crystal & space group & case & theory & remark & result \\
\hline
unmodified iridium (111) & - & ordered monolayer of the carboxylic acid C3H6O2 (R-COOH → RCOO* + ½ H2, R = ethyl), coverage 3.93 molecules nm⁻², 1 per surface cell & BEEF-vdW on rev-vdW-DF2 geometries & this kind of calculation missed its lab check; such changes were mostly too negative & change in work function on coating -1.85 eV \\
Hf & P63/mmc & Ir on Hf's site at the I2 stacking fault on (0001) & r²SCAN & - & distance from Ir to its nearest atom (on the site nearest the fault plane) 2.671 Å; distance from Ir to its nearest atom (far from the fault) 2.641 Å; relaxation volume (far from the fault) -8.0 Å³ \\
HfZrO4 & Pc & Pt on Hf's site, polar orthorhombic phase, Hf and Zr in alternate (001) planes, charge -3, spin 1/2, about C1 symmetry, nucleus: Pt with 3 O at 2.00 to 2.26 Å, 1 Zr at 2.77 Å and 1 Hf at 2.94 Å, part of the defect and with the most spin & HSE & transition-metal guests' couplings missed their lab check; this charge is never the stable one; much of the isotropic part may be the PAW potential's error; the orbital term is left out, and may be large & principal ¹⁹⁵Pt hyperfine value (smallest in size) 2883 MHz; principal ¹⁹⁵Pt hyperfine value (middle in size) 3448 MHz; principal ¹⁹⁵Pt hyperfine value (largest in size) 3606 MHz; core-polarization part of the isotropic ¹⁹⁵Pt hyperfine coupling -1153 MHz \\
monoclinic zirconium dioxide & - & In substituting for Zr ($\mathrm{In_{Zr}}$), charge 0, spin 1/2, about C1 symmetry, nucleus: O with 3 Zr at 2.10 to 2.17 Å and 1 O at 2.33 Å, 2.33 Å from the atom with the most spin & r2SCAN on HSE06 geometries & a lower, rearranged state exists; in a test radical the isotropic part was over 25% off the all-electron value & isotropic ¹⁷O hyperfine coupling a -58.1 MHz; axial ¹⁷O hyperfine coupling b (A∥ = a + 2b) -47.7 MHz \\
elementary step Co(CH$_2$CHCH$_2$)(CO)$_3$* → Co(CH$_2$CHCH$_2$)(CO)$_2$* + CO* over the Si termination of CoSi$_2$(111) in the presence of preadsorbed hydrogen (8.1 atoms/nm²) & - & surface cell area 1.49 nm² & r2SCAN+rVV10//rev-vdW-DF2 & the same calculation in rev-vdW-DF2 missed its lab check on clean surfaces' barriers; the layer has a lower arrangement that the search missed & activation barrier from the adsorbed reactant 0.25 eV \\
clean Si(111)-2 × 2 bearing adatoms & - & band of the bend of SiH bonded to two Cl and Si (the lower in wavenumber of 2 such; one mode per cell) at the reacting site after the step SiH2Cl2(g) → SiHCl2* + H* (at an adatom and the nearest rest atom (bare Si and bare Si)), cell area 1.5 nm² & rev-vdW-DF2 & the product may have lower forms & harmonic wavenumber 700 cm-1 \\
the reaction HfF4* + H* → HfF3* + HF* on Si-terminated HfSi(210) (axes b < c < a) & - & - & harmonic transition-state theory on rev-vdW-DF2 & this method missed its lab check on barriers & log10 of the forward rate constant in s⁻¹ (200 °C, per site at unit coverages) -9.2; log10 of the forward rate constant in s⁻¹ (300 °C, per site at unit coverages) -5.0; log10 of the forward rate constant in s⁻¹ (400 °C, per site at unit coverages) -2.1; log10 of the backward rate constant in s⁻¹ (300 °C, per site at unit coverages) 9.9 \\
am-HfO$_2$ with a surface OH concentration of 6.7 per nm² & - & C atom (bonded to 3 H and C; one of 3 alike) of intact adsorbed tBuCOOH, at a coverage of 0.84/nm² & HSE06 ΔSCF on r2SCAN+rVV10 geometries & not checked against measurements; one small patch, and a learned potential made the glass; at best metastable, as a reacted form is lower & core-level C 1s binding-energy shift (relative to C bonded to 3 H and C in gaseous tBuCOOH, a mean over 3 such atoms) -0.94 eV \\
Ge(100)-(2×1), with one H on each dimer atom & - & surface Ge atom (bonded to 3 Ge, and to O of the adsorbate; 0.1 Å below the adsorbate-free surface's top heavy atom) beside reacted O3 (turned into HO3 (with H from the slab, on Ge)), coverage 0.78 per nm² & r2SCAN on r2SCAN+rVV10 geometries & other products may be lower & Bader charge of Ge (ground state) 0.56 e; Bader charge of Ge (with the core hole, counting its charge) 0.32 e \\
gallium dangling bond back-bonded to three N atoms with an Br atom added, near the interface of SiO$_2$ on the polar faces of GaN & - & interface 1 (SiO$_2$ on Ga-polar GaN(0001)), 0.7 Å into the GaN & HSE & one site in one model; the site was built around H, so may be tight; a lower structure may be missing; the passivant also bonds to other atoms; a nearby site is lower; a lower state of another sort isn't counted; not checked against measurements & binding energy (positive if bound) relative to a free Br atom (charge +1 before and after) 0.46 eV \\
monoclinic (P21/c) Hf0.5Zr0.5O2 with Ba on 3.12% of the cation sites and compensating vacancies on 1.56% of the O sites & - & clamped to the polar phase's (111) plane at -1% biaxial strain, in its own lowest orientation, one quasi-random Zr16Hf15BaO63 cell & GGA-PBEsol & not checked against measurements; the monoclinic phase is strongly distorted & theoretical band gap (counting any defect levels) 4.00 eV \\
α-aluminum oxide & R-3c, rhombohedral & Tc substituting for Al ($\mathrm{Tc_{Al}}$), total magnetic moment 3 μB for q = +1 and 2 μB for q = 0 & HSE & such barriers missed their lab check, and real ones can be far lower & Marcus capture barrier (electron capture at charge +1) 2.26 eV; classical capture barrier from the configuration-coordinate curves (hole capture at charge 0) 2.10 eV; Marcus capture barrier (hole capture at charge 0) 1.99 eV \\
Ga_Cd-doped wurtzite CdS (P63mc, 1.39% of Cd sites, 2.8×10²⁰ cm⁻³) & - & neutral dopant repeated periodically, cell clamped at the dopant-free r2SCAN+rVV10 lattice, SO coupling ignored & LAK on r2SCAN geometries & not checked against measurements & number of free electrons per dopant 1 \\
OH on Mo(321) with 5.4 preadsorbed I atoms per nm² & - & surface cell area 1.11 nm² & rev-vdW-DF2 & - & shortest bond from adsorbate O to surface Mo 2.10 Å; O-H bond length within the adsorbate 0.98 Å \\
reaction Ru(Me-amd)2(CO)2* → Ru(CH3NC(CH3)NCH2)(Me-amd)(CO)2* + H* on Al-terminated RuAl(100) precovered with 1.9 Me-amd per nm² & - & 1.61 nm² cell, Me-amd: N,N'-dimethylacetamidinate & RPBE//rev-vdW-DF2 & the reactant is unbound in this method, so this means little & activation barrier from the adsorbed reactant 1.24 eV \\
amorphous SiO2 with 1.4 free OH per nm² & - & one impact of a neutral 5 eV F atom, incident along the normal, aimed at a point 0.1 Å from the highest Si atom, on a line that passes 1.28 Å from O at the top and 1.96 Å from H 0.1 Å above the top, slab at 0 K, at the moment of the greatest force on the projectile & r²SCAN & not checked against measurements; one trajectory, not a mean; a learned potential made the glass & potential energy (relative to the slab at rest and the projectile far away) 1.88 eV \\